Calculated properties

| crystal | space group | theory | surface energy [J m⁻²] |
|---|---|---|---|
| (10-14)-oriented NaTi(CN2)2 surface | R-3m, rhombohedral | r²SCAN | 0.39 |
| (001)-oriented CaTiN2 surface | Pmmn, orthorhombic | r²SCAN | 1.07 |